First-principles data

PBEsol ΔSCF on r2SCAN+rVV10 geometries run on pristine (10-10)-oriented slab of wurtzite-phase ZnO finished: core-level O 1s binding energy (interior line, about 5 Å deep, from the vacuum level, calibrated to one measured line) = 535.62 eV
rev-vdW-DF2 run on H2 on the (110) surface of molybdenum precovered with 1.7 (CH3)3CN species per nm², 1.75 nm² cell finished: shortest bond from adsorbate H to surface Mo = 1.89 Å, H-H bond length within the adsorbate = 0.88 Å
r2SCAN+rVV10 run on bare (111) face of copper, inhibitor layer of pyrrole (bound by pyrrole → C4H4N* + ½ H2), 1.48 nm² cell (remark: this method missed its lab check on layers' densities and losses) finished: reaction energy per added molecule (from 0 to 0.7 per nm²) = -0.52 eV, reaction energy per added molecule (from 0.7 to 1.3 per nm²) = -0.48 eV, reaction energy per added molecule (from 1.3 to 2 per nm²) = -0.46 eV, reaction energy per added molecule (from 2 to 2.7 per nm²) = -0.35 eV, reaction energy per added molecule (from 2.7 to 3.4 per nm²) = -0.24 eV
HSE06 on r2SCAN+rVV10 geometries run on a free-standing (001) film of 6 cation layers cut from polar orthorhombic (Pca21) ZrO2, polar axis c, with 3 H2O taken up on each face and 1 × (H⁺ taken off on the positive face and H⁺ added on the negative face) per 27 Å² cell (remark: not checked against measurements; some molecules are loosely bound and turn easily; sensitive to the arrangement of H) finished: vacuum level at the polarization's positive face minus that at its negative face = 1.01 eV
PBEsol on r2SCAN geometries run on germanium (Fd-3m), glide on (111) with slip vector 1/2[1-10], in the shuffle set, with 10×10²⁰ free holes per cm³ (remark: not checked against measurements) finished: unstable stacking fault energy (relaxed only along the normal) = 1219 mJ/m²
transition-state theory on r2SCAN+rVV10 run on amorphous SiO2 with 4.1×10¹⁴ OH/cm², reaction OH* + ethanedithiol → C2H5S2* + H2O (ethanedithiol = 1,2-ethanedithiol), 1.45 nm² cell, gas at 10 Pa (remark: not checked against measurements; one patch of a glass that a learned potential made; the slab has a lower form) finished: Arrhenius activation energy of desorption of the gaseous product (250 °C) = 0.59 eV, log10 of the prefactor of desorption of the gaseous product in s⁻¹ (250 °C) = 16.1, log10 of the rate constant of desorption of the gaseous product in s⁻¹ (250 °C) = 10.5
r2SCAN on r2SCAN+rVV10 geometries run on Ir(111) surface with a 1/4 ML (2×2) oxygen overlayer in fcc hollow sites, Cl atom (bonded to Ir of the surface; accepting an H bond from O) of reacted SiHCl3 (split into Cl2Si (on Ir and O), H (on O) and Cl (on Ir)), coverage 0.98 per nm² (remark: other products may be lower) finished: Bader charge of Cl (ground state) = -0.46 e, Bader charge of Cl (with the core hole, counting its charge) = 0.03 e, adsorbate's gain of Bader electrons with the core hole (which overstates the charge transfer) = 0.60
B3LYP-D4/C-PCM run on the first intermediate in the aqueous cleavage of the Si-O bond of Si(OSiH3)2(OCH3)-OSiH3 (a cluster model of SiO2) by water (helped by H3PO4), 3 further explicit waters, etchant at 1 mol/L, associative path; at this point: adduct finished: Si-O distance (bond to the leaving group) = 1.724 Å
PBE0-D3(BJ) run on gas-phase reaction MoOBr3 + SiH4 → Mo(O)HBr2 + SiH3Br (remark: not checked against measurements) finished: reaction enthalpy at 298 K = 20.1 kJ/mol, reaction entropy at 298 K and 1 bar = 18 J/(mol K)
ωB97M-V//ωB97X-D3(BJ) run on the gas-phase dissociation AlMe(nBu)⁺ → Al(nBu) + CH3⁺ (remark: not checked against measurements) finished: dissociation energy at 0 K = 6.09 eV
r2SCAN-D4//ωB97X-D3(BJ) run on electron-induced loss of a singly charged iodine cation from gas-phase SOI2 leaving neutral SOI and 2 free electrons (remark: not checked against measurements) finished: thermochemical threshold energy at 0 K = 11.49 eV
DFT-HSE06 run on intact Al–O bond near the amorphous Al2O3/amorphous InGa3Zn2O8 interface, 0.8 Å into the amorphous Al2O3 from interface 2, total charge 0, reaction: Al-O + H2 → Al-H + H-O (remark: one path at one site in one model; not checked against measurements) finished: forward barrier = 0.31 eV, reverse barrier = 0.19 eV, reaction energy (final less initial state) = 0.12 eV